| formula | space group | theory | remark | bulk elastic modulus [GPa] | measured |
|---|---|---|---|---|---|
| ZnSiPBi | I2_12_12_1, no. 24 | PET-OMat-S+D3(BJ) (machine-learned potential) | - | 62 | - |
| Cs2KAlH6 | Fm-3m, no. 225 | DFT (LDA) | - | 28 | - |
| Ti3MoIr2 | Cmmm, no. 65 | PET-OMAD-S (machine-learned potential) | - | 206 | - |
| Cu3In2GaO6 | C2/m, no. 12 | DFT-PBEsol | - | 145 | - |
| CaZrB4 | P6/mmm, no. 191 | hybrid DFT (HSE06) | - | 175 | - |
| hexagonal close-packed iridium | - | DFT (LDA) | - | 402 | Ir (Fm-3m): bulk modulus 357 GPa |
| NiAl4Pb | P4/mmm | PET-OMat-S (machine-learned potential) | - | 62 | - |
| BaSrCuAs2 | Cmc2_1, no. 36 | PET-OMat-S (machine-learned potential) | doubtful: it relaxed to a cell whose proportions differ from the given one's by over 8% | 34 | - |
| Sr3Mg3N2Sb2 | Fmmm | PET-OMat-S+D3(BJ) (machine-learned potential) | - | 62 | - |
| SrIrAs | P6_3/mmc, no. 194 | HSE12s | - | 92 | - |
| LaMn2Sb2 | P-3m1, no. 164 | MACE-MPA-0 (machine-learned potential) | - | 39 | - |
| Ba2Ga4SeS3Te4 | Pm, no. 6 | DFT-PBEsol | - | 28 | - |